A sheet of Mo2SSeTe2 (space group C2/m) (1 layer) was studied in HSE06+D3 (remark: doubtful), where its conduction band minimum below the vacuum level equals 4.34 eV.
KBiSSe (11-20) (space group R3m, rhombohedral) (6.2 Å thick film) was studied in r²SCAN+rVV10, where its conduction band minimum below the vacuum level equals 3.34 eV.
Within LAK, zinc-blende beryllium polonide (110) (12.3 Å thick film) is found to have a conduction band minimum below the vacuum level of 2.99 eV.
Within PBEsol, Rb3CrH6 (110) (space group Fm-3m, cubic) (12.3 Å thick film) is found to have a conduction band minimum below the vacuum level of 1.64 eV.
cadmium diarsenide (001) (space group P21/c, monoclinic) (12.3 Å thick film) was studied in TASK, where its conduction band minimum below the vacuum level equals 4.57 eV.
A film, in (100) orientation, of HfZrSn2S8 (around 12 angstroms thick, outermost sulfur swapped out for selenium) was studied in r²SCAN, where its conduction band minimum below the vacuum level equals 5.40 eV.
Within PBEsol, TeSe (001) (space group P212121, orthorhombic) (5.6 Å thick film) is found to have a conduction band minimum below the vacuum level of 3.61 eV.
calcium carbonate (001) (space group P-1, triclinic) (6.2 Å thick film) was studied in HISS, where its conduction band minimum below the vacuum level equals 0.85 eV.